Computed values

Formula, Symmetry, Case, Functional, Remark, Thermopower at 300 K for a doping level of 1e+18 cm⁻³ [μV K⁻¹], Thermopower at 300 K for a doping level of 1e+19 cm⁻³ [μV K⁻¹], Thermopower at 300 K for a doping level of 1e+20 cm⁻³ [μV K⁻¹], Thermopower at 300 K for a doping level of 1e+21 cm⁻³ [μV K⁻¹]
monoclinic RbH2PO4, P21/m, holes, r2SCAN+SOC, "The holes are so heavy that they may hop rather than move in bands, which the calculation assumes", 707, 509, 313, 129
ordered Hg0.5Zn0.5Se, No. 122, hole transport, r2SCAN+SOC, "The undoped crystal's own electrons and holes change the coefficient by 10 μV/K or more up to 10¹⁸ per cm³ at 600 K and up to 10¹⁹ at 900 K, and the second set's often at heavier doping and lower temperature too. Those values, of which some even have their sign reversed, hang on the gap, and on giving electrons and holes the same relaxation time. r2SCAN usually makes a gap too narrow. HSE06 gives these bands a gap of 0.92 eV", 483, 291, 126, 49